DFT results

| Formula | System | Method | Remark | C_Q (e²qQ/h) of ¹¹⁵In [MHz] |
|---|---|---|---|---|
| low-density amorphous InGaZnO₄ (5.53 g/cm³) | In atom (bonded to 6 O at 2.10 to 2.34 Å), quenched sample no. 2, free of defects | r²SCAN with semicore states | such values missed their lab check, which had only other elements; a learned potential made the glass | -206 |